First-principles data

At the SevenNet-0 (machine-learned potential) level, LiAgCu (space group Imma, orthorhombic) shows a lowest optical phonon at the zone centre (negative if imaginary) of -26.22 cm⁻¹. According to DFT-PBE, GaAl2N3 (space group Immm, orthorhombic) has a lowest optical phonon at the zone centre (negative if imaginary) of 182.6 cm⁻¹. At the MACE-MPA-0 (machine-learned potential) level, Mn2NCl (space group P-4m2, tetragonal) shows a lowest optical phonon at the zone centre (negative if imaginary) of 113.9 cm⁻¹. According to vdW-DF2, SiO2 (silica) (space group P6_222, hexagonal) (uniaxially strained by -0.5% along [0001]) has a lowest optical phonon at the zone centre (negative if imaginary) of -72.26 cm⁻¹. According to DFT-PBEsol, YCd3 (space group Fm-3m, cubic) (pressure: 2 GPa) has a lowest optical phonon at the zone centre (negative if imaginary) of 106.1 cm⁻¹. According to DFT (LDA), LiSi2N3 (space group Cmc2_1, orthorhombic) (shear strain of +1.12% between the [100] and [001] directions) has a lowest optical phonon at the zone centre (negative if imaginary) of 256.1 cm⁻¹, a mean electronic relative permittivity of 4.298 and a long-wavelength refractive index (mean over directions) of 2.073. According to PET-MAD-S 1.6 (machine-learned potential), Cs2PdAgF6 (space group Fm-3m, cubic) has a lowest optical phonon at the zone centre (negative if imaginary) of -59.88 cm⁻¹. At the rev-vdW-DF2 level, BP (boron phosphide) (space group P6_3/mmc, hexagonal) shows a lowest optical phonon at the zone centre (negative if imaginary) of 43.61 cm⁻¹. According to DFT-PBE, KBiS2 (potassium bismuth sulfide) (space group R-3m, rhombohedral) (fixed TlBiS2 cell) has a lowest optical phonon at the zone centre (negative if imaginary) of 62.35 cm⁻¹. According to DFT-PBEsol, ZrTiPd2Sn2 (space group P-4m2, tetragonal) (pressure: 6 GPa) has a lowest optical phonon at the zone centre (negative if imaginary) of 105.8 cm⁻¹. At the PBE+D3(BJ) level, Sb2Te3 (antimony telluride) (space group R-3m, rhombohedral) (+4.5% uniaxial deformation along [11-20], cell otherwise fixed) shows a lowest optical phonon at the zone centre (negative if imaginary) of 45.79 cm⁻¹. At the PET-OMat-S (machine-learned potential) level, Pd4Ni2Ge3 (space group Amm2) shows a lowest optical phonon at the zone centre (negative if imaginary) of 54.52 cm⁻¹.